interstitial O near the interfaces of the HfO2/SiO2 stack on Si(001), 0.8 Å into Si from interface 1, upper Si(001)/SiO2 interface, 2 Si bonds at q = 0, 2 Si bonds at q = -2 by HSE (remark: one site in one model; one charge is only metastable; the defect moves or rebonds away from this site; not converged with the cell's size; its depth differs with its charge; this method missed its lab check) => Fermi energy relative to the Si VBM at which charge states 0 and -1 are equally stable 5.48 eV, (0/-1) charge transition level below the CBM of Si -4.35 eV, (0/-1) charge transition level above the a-SiO2 VBM 9.35 eV, separation between the amorphous SiO2 conduction-band edge and the 0/-1 trap level, E_C − E_t -1.88 eV, (0/-1) charge transition level above the a-HfO2 VBM 8.68 eV, separation between the amorphous HfO2 conduction-band edge and the 0/-1 trap level, E_C − E_t -3.12 eV